DFT results

Formula; Space group; System; Method; Near-Fermi-level density of states (DOS, window half-width ≈ 0.2 eV) [states/eV per atom]; Near-EF spin polarization [%]; Largest local magnetic moment (spin contribution) [μB]
(10-10)-oriented Co3FeY2 surface; P63/mmc; film thickness 13.2 Å; GGA-PBEsol; 1.129; -45.05; 2.248